First-principles data

amorphous InGaZnO4, Ga atom (bonded to 5 O at 1.84 to 2.15 Å), defect-free, quenched sample 7 by HSE06 on r2SCAN geometries (remark: such values missed their lab check; a learned potential made the glass) -> quadrupole interaction constant C_Q of the ⁷¹Ga nucleus 13.8 MHz
amorphous Ga₂O₃, Ga atom (bonded to 4 O at 1.82 to 1.85 Å), defect-free, quenched sample 3 by HSE06 on r2SCAN geometries (remark: such values missed their lab check; a learned potential made the glass; the sign means little, as η is near 1) -> quadrupole interaction constant C_Q of the ⁷¹Ga nucleus -2.9 MHz